At the HSE06 level, Sr2Au3Ag4 (Fmmm, no. 69) (-0.75% [001] uniaxial strain) shows a density of states within about 0.2 eV of the Fermi level of 0.298 states/eV per atom, an energy relative to the unstrained cell of 0.214 meV/atom and a uniaxial stress, positive in tension of -0.567 GPa.
At the r²SCAN level, Ba2SbGeAs (P21/m) (remark: doubtful) shows a density of states within about 0.2 eV of the Fermi level of 0.099 states/eV per atom.
According to SOGGA, Ti2Ta2N3 (I4/mmm, no. 139) has a density of states within about 0.2 eV of the Fermi level of 0.485 states/eV per atom.
According to HSE06, Ti4Ge3O (Cmmm, no. 65) has a density of states within about 0.2 eV of the Fermi level of 0.462 states/eV per atom.
At the r²SCAN level, In3BiTe2 (I4/mmm, no. 139) shows a density of states within about 0.2 eV of the Fermi level of 0.369 states/eV per atom.
According to HISS, NbAu (P4/mmm) (+2% biaxial strain in the (001) plane) has a density of states within about 0.2 eV of the Fermi level of 0.514 states/eV per atom, a mean Fermi velocity of 7.150 10⁵ m/s, an energy relative to the unstrained cell of 13.80 meV/atom and a mean in-plane stress, positive in tension of 6.014 GPa.
According to r²SCAN, Cu2HgSnSeTe3 (Cm, no. 8) has a density of states within about 0.2 eV of the Fermi level of 0.061 states/eV per atom.
According to PBEsol, LaNi2Al2 (P4/nmm, no. 129) has a density of states within about 0.2 eV of the Fermi level of 0.751 states/eV per atom.
At the PBEsol level, CuFePb (P4/nmm, no. 129) (lattice parameters set to CuFeSb values) shows a density of states within about 0.2 eV of the Fermi level of 0.649 states/eV per atom, a spin polarisation near the Fermi level of -32.94 %, a largest spin moment on one atom of 2.185 μB and an orbital moment of the most magnetic element of 0.052 μB.
According to HSE06, HfZrIr2Co2In2 (P-4m2, no. 115) ((001) biaxial strain, ε = -2.4%) has a density of states within about 0.2 eV of the Fermi level of 0.251 states/eV per atom, a spin polarisation near the Fermi level of 85.43 % and a largest spin moment on one atom of 1.620 μB.
At the LAK level, Pd5Ag4 (I4/mmm, no. 139) shows a density of states within about 0.2 eV of the Fermi level of 0.455 states/eV per atom.
According to TM, CoPtSi2 (Pmc21) has a density of states within about 0.2 eV of the Fermi level of 0.230 states/eV per atom.